At the r2SCAN+rVV10 level, Cs<sub>4</sub>GeS<sub>6</sub>Sn [Cm] shows a single-crystal elastic constant C44 of 4.1 GPa, a single-crystal elastic constant C55 of 10.1 GPa, a single-crystal elastic constant C66 of 2.5 GPa, a single-crystal elastic constant C15 of 5.9 GPa, a single-crystal elastic constant C25 of -0.1 GPa and a single-crystal elastic constant C35 of -0.9 GPa.

At the r2SCAN meta-GGA level, CaGa<sub>9</sub>Y<sub>2</sub> [P4/mmm] shows a single-crystal elastic constant C11 of 113 GPa, a single-crystal elastic constant C12 of 39.6 GPa, a single-crystal elastic constant C13 of 38.2 GPa, a single-crystal elastic constant C33 of 114 GPa, a single-crystal elastic constant C44 of 41.6 GPa and a single-crystal elastic constant C66 of 42.2 GPa.

According to r2SCAN meta-GGA, Rh<sub>5</sub>V [Cmmm] has a single-crystal elastic constant C44 of 191 GPa, a single-crystal elastic constant C55 of 207 GPa and a single-crystal elastic constant C66 of 193 GPa.

According to r2SCAN meta-GGA, CeCo2Si2 [I4/mmm] has a single-crystal elastic constant C11 of 219 GPa, a single-crystal elastic constant C12 of 66.7 GPa, a single-crystal elastic constant C13 of 101 GPa, a single-crystal elastic constant C33 of 187 GPa, a single-crystal elastic constant C44 of 98.4 GPa and a single-crystal elastic constant C66 of 81.0 GPa.

At the r2SCAN meta-GGA level, PdSb<sub>2</sub>SrZn [P4/nmm] shows a single-crystal elastic constant C11 of 81.6 GPa, a single-crystal elastic constant C12 of 54.9 GPa, a single-crystal elastic constant C13 of 57.2 GPa, a single-crystal elastic constant C33 of 88.9 GPa, a single-crystal elastic constant C44 of 26.4 GPa and a single-crystal elastic constant C66 of 23.7 GPa.

At the r2SCAN meta-GGA level, HKO<sub>3</sub>Se [P-1] shows a single-crystal elastic constant C11 of 36.6 GPa, a single-crystal elastic constant C12 of 16.3 GPa, a single-crystal elastic constant C13 of 14.3 GPa, a single-crystal elastic constant C22 of 55.8 GPa, a single-crystal elastic constant C23 of 14.1 GPa and a single-crystal elastic constant C33 of 40.9 GPa.

At the r2SCAN+rVV10 level, C<sub>9</sub>H<sub>24</sub>Ga<sub>2</sub>N<sub>2</sub> [P2/c] shows a single-crystal elastic constant C11 of 18.9 GPa, a single-crystal elastic constant C12 of 4.4 GPa, a single-crystal elastic constant C13 of 5.4 GPa, a single-crystal elastic constant C22 of 21.2 GPa, a single-crystal elastic constant C23 of 6.9 GPa and a single-crystal elastic constant C33 of 17.0 GPa.

According to r2SCAN meta-GGA, MoFeB2 [Amm2] has a single-crystal elastic constant C11 of 497 GPa, a single-crystal elastic constant C12 of 111 GPa, a single-crystal elastic constant C13 of 192 GPa, a single-crystal elastic constant C22 of 430 GPa, a single-crystal elastic constant C23 of 216 GPa and a single-crystal elastic constant C33 of 504 GPa.